DFT (r2SCAN) run on a-InGaZnO4 (low density, 5.53 g/cc), Zn atom (bonded to 4 O at 1.89 to 2.31 Å), defect-free, quenched sample 4 (remark: such values missed their lab check; a learned potential made the glass) finished: C_Q(⁶⁷Zn) = 37.4 MHz, asymmetry parameter of the nuclear quadrupole interaction = 0.09